DFT results

r2SCAN + spin-orbit coupling run on tetragonal Fr5HF4 (I4/m) finished: SOC-corrected r2SCAN band gap = 3.26 eV
r2SCAN + spin-orbit coupling run on triclinic Tl2HCl3 (P-1) finished: SOC-corrected r2SCAN band gap = 3.49 eV
r2SCAN + spin-orbit coupling run on orthorhombic In5As3Se3 (Pmm2) finished: SOC-corrected r2SCAN band gap = 0.42 eV
r2SCAN + spin-orbit coupling run on BiSe2 (C2/m) finished: SOC-corrected r2SCAN band gap = 0.16 eV
r2SCAN + spin-orbit coupling run on hexagonal YScCS (P63mc) finished: SOC-corrected r2SCAN band gap = 0.20 eV
r2SCAN + spin-orbit coupling run on orthorhombic oxygen difluoride (Pnma) finished: SOC-corrected r2SCAN band gap = 3.40 eV
r2SCAN + spin-orbit coupling run on triclinic C20H19NO4S (P1) finished: SOC-corrected r2SCAN band gap = 2.40 eV
r2SCAN + spin-orbit coupling run on monoclinic Sr2Ag2US6 (C2/m) finished: SOC-corrected r2SCAN band gap = 0.34 eV